{"formula": "Cd2RbCsSb2", "sg": "P-3m1, #164", "xc": "r²SCAN+rVV10", "quadrupole coupling size (Rb) [MHz]": 4.37, "highest NQR line (Rb) [MHz]": 2.18, "field gradient Vzz (Cd) [×10²¹ V/m²]": 21.1, "field gradient's asymmetry (Cd)": 0.00, "field gradient Vzz (Sb) [×10²¹ V/m²]": -18.4, "field gradient's asymmetry (Sb)": 0.00}
{"formula": "NpSe3", "sg": "P21/m", "xc": "r²SCAN+rVV10", "computed band gap [eV]": 0.00}